Simulation summary

wolframite-type ScNbO4 (P2/c), (010) surface / r2SCAN+rVV10 / depth of the conduction band minimum below the vacuum level in semilocal DFT: 3.37 eV / ionisation energy I at the semilocal level: 7.36 eV
Na8Si7O18 (R-3m), (10-14) surface / r2SCAN+rVV10 (remark: a learned potential puts a cut that couldn't be used 1.67 J/m² lower) / depth of the conduction band minimum below the vacuum level in semilocal DFT: 1.03 eV / ionisation energy I at the semilocal level: 6.38 eV
Ba(BrO3)2 (barium bromate) (Fdd2), (110) surface plane / r2SCAN+rVV10 / depth of the conduction band minimum below the vacuum level in semilocal DFT: 2.36 eV / ionisation energy I at the semilocal level: 7.26 eV
Al2Mg2Po5 (0001) surface (P-3m1) / r2SCAN+rVV10 / depth of the conduction band minimum below the vacuum level in semilocal DFT: 4.11 eV / ionisation energy I at the semilocal level: 4.23 eV
GaAl2N3 (Cm), (101) surface / r2SCAN+rVV10 / depth of the conduction band minimum below the vacuum level in semilocal DFT: 2.13 eV / ionisation energy I at the semilocal level: 6.18 eV
zinc-blende cadmium sulphide (110) surface (F-43m) / r2SCAN+rVV10 / depth of the conduction band minimum below the vacuum level in semilocal DFT: 4.78 eV / ionisation energy I at the semilocal level: 6.29 eV; vs experimental value: CdS (P63mc): electron affinity 4.5 eV; CdS (phase not stated): ionisation energy 6.7 eV (single crystal, (110) face, 1x1 surface)
perovskite lanthanum lutetium oxide (100) surface / r²SCAN / depth of the conduction band minimum below the vacuum level in semilocal DFT: 0.92 eV / ionisation energy I at the semilocal level: 5.57 eV
In3AlP4 (P-43m), (110) surface / r2SCAN+rVV10 / depth of the conduction band minimum below the vacuum level in semilocal DFT: 3.89 eV / ionisation energy I at the semilocal level: 5.60 eV
Al3AgAs2Te2 (001) surface (P-4m2) / r2SCAN+rVV10 / depth of the conduction band minimum below the vacuum level in semilocal DFT: 3.34 eV / ionisation energy I at the semilocal level: 4.46 eV
potassium samarium selenide KSmSe2 (R-3m), (10-14) surface plane / r2SCAN+rVV10 (remark: 4f levels left out) / depth of the conduction band minimum below the vacuum level in semilocal DFT: 2.83 eV / ionisation energy I at the semilocal level: 5.00 eV
ordered Ga0.5Al0.5Cl2 (001) surface (Pnna) / r2SCAN+rVV10 (remark: about 0.7 eV less on a face of like energy) / depth of the conduction band minimum below the vacuum level in semilocal DFT: 2.77 eV / ionisation energy I at the semilocal level: 7.41 eV
lithium calcium titanium oxide Li2CaTiO4 (I-42m), (001) surface plane / r2SCAN+rVV10 / depth of the conduction band minimum below the vacuum level in semilocal DFT: 0.33 eV / ionisation energy I at the semilocal level: 5.27 eV
In(TeO3)F (P21/c), (100) surface / r2SCAN+rVV10 / depth of the conduction band minimum below the vacuum level in semilocal DFT: 2.83 eV / ionisation energy I at the semilocal level: 6.81 eV
ZnWO4 (zinc tungstate) (P2/c), (010) surface plane / r2SCAN+rVV10 / depth of the conduction band minimum below the vacuum level in semilocal DFT: 3.98 eV / ionisation energy I at the semilocal level: 7.36 eV
ilmenite-type sodium bismuthate (0001) surface / r2SCAN+rVV10 / depth of the conduction band minimum below the vacuum level in semilocal DFT: 4.37 eV / ionisation energy I at the semilocal level: 6.08 eV
chalcopyrite lithium aluminum telluride (101) surface / r2SCAN+rVV10 (remark: from the mean of two faces 0.9 eV apart; about 0.3 eV more on a face of like energy) / depth of the conduction band minimum below the vacuum level in semilocal DFT: 2.94 eV / ionisation energy I at the semilocal level: 5.61 eV
chalcopyrite copper gallium telluride (110) surface (I-42d) / r2SCAN+rVV10 / depth of the conduction band minimum below the vacuum level in semilocal DFT: 3.98 eV / ionisation energy I at the semilocal level: 4.76 eV
lanthanum molybdenum oxide La6MoO12 (R-3), (0001) surface plane / r2SCAN+rVV10 / depth of the conduction band minimum below the vacuum level in semilocal DFT: 2.98 eV / ionisation energy I at the semilocal level: 5.72 eV
zinc manganese tantalum oxide Zn2MnTa2O8 (C2/c), (100) surface plane / r2SCAN+rVV10 / depth of the conduction band minimum below the vacuum level in semilocal DFT: 1.89 eV / ionisation energy I at the semilocal level: 4.35 eV
Sr6YAlB6O18 (3-2-12) surface (R-3) / r²SCAN (remark: about 2.4 eV less on a face of like energy) / depth of the conduction band minimum below the vacuum level in semilocal DFT: 0.69 eV / ionisation energy I at the semilocal level: 6.43 eV
Ga4HgAs4S (11-20) surface (R3m) / r2SCAN+rVV10 / depth of the conduction band minimum below the vacuum level in semilocal DFT: 4.37 eV / ionisation energy I at the semilocal level: 5.23 eV
yttrium scandium oxide Y3ScO6 (R-3), (21-34) surface plane / r²SCAN (remark: about 0.3 eV less on a face of like energy) / depth of the conduction band minimum below the vacuum level in semilocal DFT: 0.33 eV / ionisation energy I at the semilocal level: 5.53 eV
LiGe3AsTe5 (11-20) surface (R3m) / r2SCAN+rVV10 (remark: a learned potential puts a cut that couldn't be used 0.07 J/m² lower) / depth of the conduction band minimum below the vacuum level in semilocal DFT: 4.18 eV / ionisation energy I at the semilocal level: 4.57 eV
Pr3NSe3 (100) surface (Pnma) / r2SCAN+rVV10 (remark: 4f levels left out) / depth of the conduction band minimum below the vacuum level in semilocal DFT: 3.70 eV / ionisation energy I at the semilocal level: 4.95 eV
Ag5Hg4P8Cl5 (C2/m), (001) surface / r2SCAN+rVV10 / depth of the conduction band minimum below the vacuum level in semilocal DFT: 4.88 eV / ionisation energy I at the semilocal level: 6.25 eV
HgSrAs2O7 (010) surface (P-1) / r²SCAN / depth of the conduction band minimum below the vacuum level in semilocal DFT: 4.89 eV / ionisation energy I at the semilocal level: 7.00 eV
Zn2SiS4 (101) surface (I-42m) / r²SCAN / depth of the conduction band minimum below the vacuum level in semilocal DFT: 3.25 eV / ionisation energy I at the semilocal level: 6.69 eV
CsCl-type magnesium oxide (110) surface / r2SCAN+rVV10 / depth of the conduction band minimum below the vacuum level in semilocal DFT: 0.72 eV / ionisation energy I at the semilocal level: 4.30 eV; vs experimental value: MgO (Fm-3m): electron affinity 1 eV, ionisation energy 6.7 eV (MIES)
Pb4(CO3)Br6·H2O (P21/m), (001) surface / r2SCAN+rVV10 / depth of the conduction band minimum below the vacuum level in semilocal DFT: 3.58 eV / ionisation energy I at the semilocal level: 6.95 eV
SmCrO3 (samarium chromite) (Pnma), (121) surface plane / r²SCAN (remark: 4f levels left out) / depth of the conduction band minimum below the vacuum level in semilocal DFT: 2.86 eV / ionisation energy I at the semilocal level: 5.36 eV
Te2SO7 (010) surface (Pmn21) / r2SCAN+rVV10 / depth of the conduction band minimum below the vacuum level in semilocal DFT: 4.36 eV / ionisation energy I at the semilocal level: 8.50 eV
Rb2KAlP2 (Ibam), (010) surface / r2SCAN+rVV10 / depth of the conduction band minimum below the vacuum level in semilocal DFT: 0.45 eV / ionisation energy I at the semilocal level: 1.69 eV